Simulation summary

1. triclinic C16H15FN4O (No. 2): r2SCAN+rVV10 electrons per atom (filled shells, C 2p) 2.6, band centre from the valence band top (filled shells, C 2p) -5.49 eV, electrons per atom (filled shells, H 1s) 0.6, band centre from the valence band top (filled shells, H 1s) -6.28 eV, electrons per atom (filled shells, O 2p) 4.6, band centre from the valence band top (filled shells, O 2p) -3.53 eV
2. hexagonal RuTi5 (No. 194): DFT (r2SCAN) unscreened plasma energy of free electrons 2.14 eV, lowest plasmon 10.58 eV, plasmonic quality −ε1/ε2 at 633 nm 0.11, sunlight absorbed by an opaque piece 40 %, daylight through a 10 nm film 23 %, width of hyperbolic range 0.00 eV
3. Sc2Co2In (Immm): DFT (r2SCAN) largest spin moment within a sphere 1.04 μB
4. Sr8Fe3N8 (C2/m): DFT (r2SCAN) bulk modulus 66 GPa
5. tetragonal Ca2PtZn (No. 123): DFT (r2SCAN) permittivity at 633 nm (ε1) -11, permittivity at 633 nm (ε2) 11
6. Tl3InBr4 (I4/mmm): r2SCAN+rVV10 electron effective mass 0.31 electron masses
7. monoclinic K2Te4TlU (No. 10): r2SCAN+rVV10 magnetic moment 0.00 μB per atom
8. tetragonal As2CuLa2MnO2 (No. 115): DFT (r2SCAN) unscreened plasma energy of free electrons 2.15 eV, least unscreened plasma energy over polarisations 0.71 eV, lowest plasmon 1.09 eV, width of clear window above plasmon 0.61 eV, sunlight absorbed by an opaque piece 70 %, daylight through a 10 nm film 53 %
9. monoclinic O7Rb2Se2 (No. 15): DFT (r2SCAN) shear modulus 10.4 GPa, Young's modulus 27.0 GPa, Poisson ratio 0.30, density 3.66 g/cm³, hydrostatic bulk modulus 21.7 GPa, universal anisotropy index 1.0
10. orthorhombic MnPu2RbSe4 (No. 63): r2SCAN+rVV10 sizes of spin moments (with spin-orbit coupling, Mn) 4.06 μB, sizes of spin moments (with spin-orbit coupling, Pu) 4.81 μB, net spin moment (with spin-orbit coupling) 5.71 μB per formula unit
11. monoclinic BaNiNpO6 (No. 5): r2SCAN+U shifted to the HSE06 gap calculated onset above band gap 0.04 eV, onset of direct absorption at 10 per μm 2.80 eV, direct absorption at 589 nm 0.00 per μm, efficiency of an ideal solar cell 0.5 μm thick by direct absorption 12.0 %
12. monoclinic Nb2O6Yb (No. 12): DFT (r2SCAN) site moments (Yb) 0.23 μB, site moments (Nb) -0.05 μB